{"compound": "ordered Zn0.5Hg0.5Te(11-20) surface", "space_group": "R3m", "system": "11.3 Å slab", "method": "PBEsol+D3(BJ)", "valence band maximum below the vacuum level [eV]": 5.1}